{"formula": "HfSeS", "sg": "P3m1", "case": "hole carriers", "xc": "HSE06 + spin-orbit coupling", "Seebeck coefficient at 600 K and a carrier concentration of 1e+18 cm⁻³ [μV/K]": 535, "Seebeck coefficient at 600 K and a carrier concentration of 1e+19 cm⁻³ [μV/K]": 341, "Seebeck coefficient at 600 K and a carrier concentration of 1e+20 cm⁻³ [μV/K]": 174, "Seebeck coefficient at 600 K and a carrier concentration of 1e+21 cm⁻³ [μV/K]": 69}
{"formula": "Ba3Ga2Sb4", "sg": "C2/m", "case": "holes", "xc": "r2SCAN + spin-orbit coupling", "remark": "The undoped crystal's own electrons and holes change the coefficient by 10 μV/K or more up to 10²⁰ per cm³ at 300 K, up to 10²¹ at 600 K and up to 10²¹ at 900 K, and the second set's often at heavier doping and lower temperature too. Those values, of which some even have their sign reversed, hang on the overlap, and on giving electrons and holes the same relaxation time. r2SCAN can close a real gap. HSE06 gives these bands no gap", "maximum S²σ/τ at 300 K [×10¹⁰ W/(m K² s)]": 5.8, "maximum S²σ/τ at 600 K [×10¹⁰ W/(m K² s)]": 9.0, "maximum S²σ/τ at 900 K [×10¹⁰ W/(m K² s)]": 6.3}
{"formula": "BaCu2SnS4", "sg": "P3121", "xc": "HSE06 + spin-orbit coupling", "intrinsic Seebeck coefficient at 900 K [μV/K]": -636}
{"formula": "α-tin(II) sulfide", "xc": "r2SCAN + spin-orbit coupling", "remark": "The undoped crystal's own electrons and holes change the coefficient by 10 μV/K or more up to 10¹⁸ per cm³ at 900 K, and the second set's often at heavier doping and lower temperature too. Those values hang on the gap, and on giving electrons and holes the same relaxation time. r2SCAN usually makes a gap too narrow. HSE06 gives these bands a gap of 1.17 eV", "undoped electrical conductivity over relaxation time along the a axis at 600 K [×10¹⁸ per Ω m s]": 0.00024, "undoped electrical conductivity over relaxation time along the a axis at 900 K [×10¹⁸ per Ω m s]": 0.014, "undoped conductivity σ along lattice vector b divided by scattering time τ at 600 K [×10¹⁸ per Ω m s]": 0.00074, "undoped conductivity σ along lattice vector b divided by scattering time τ at 900 K [×10¹⁸ per Ω m s]": 0.031, "intrinsic c-axis conductivity normalised by the relaxation time τ at 600 K [×10¹⁸ per Ω m s]": 0.00055, "intrinsic c-axis conductivity normalised by the relaxation time τ at 900 K [×10¹⁸ per Ω m s]": 0.023}